Simulation summary

## CrNiPt$_{2}$ (I4/mmm)
r2SCAN results
C$_{abs}$/V of a small sphere in water (400–700 nm): 13 μm²/μm³
C$_{abs}$/V of a small sphere in water (700–1350 nm): 3.9 μm²/μm³

## Mg$_{2}$Ir$_{2}$Sn (C2/c)
r2SCAN results
C$_{abs}$/V of a small sphere in water (400–700 nm): 14 μm²/μm³
C$_{abs}$/V of a small sphere in water (700–1350 nm): 5.2 μm²/μm³

## La$_{5}$Pt$_{3}$ (P6$_{3}$/mcm)
r2SCAN results
C$_{abs}$/V of a small sphere in water (400–700 nm): 26 μm²/μm³
C$_{abs}$/V of a small sphere in water (700–1350 nm): 3.8 μm²/μm³

## BaSr4Zn5 (P4/mmm)
r2SCAN results
C$_{abs}$/V of a small sphere in water (400–700 nm): 39 μm²/μm³
C$_{abs}$/V of a small sphere in water (700–1350 nm): 7.1 μm²/μm³